DD-PBE0 on HSE06 geometries gives As on Ga's site next to Be on Ga's site in zinc-blende GaAs in F-43m (charge 0, spin 1/2, about Cs symmetry, nucleus: As with 4 As at 2.52 to 2.58 Å, part of the defect, 2.58 Å from the atom with the most spin) an arsenic-75 quadrupolar coupling constant C$_{Q}$ of -18.0 MHz and a Voronoi spin population of the atom of 0.065 electrons.